Simulation summary

## adsorbed TaNI species on the N-terminated (10-11) facet of ε-phase TaN
rev-vdW-DF2 results
shortest Ta–N bond length between adsorbate and surface: 1.97 Å
shortest Ta_ads–Ta_surf distance: 2.86 Å
shortest N–Ta bond length between adsorbate and surface: 2.11 Å
tantalum–iodine bond length in the adsorbate: 2.68 Å
tantalum–nitrogen bond length in the adsorbate: 1.89 Å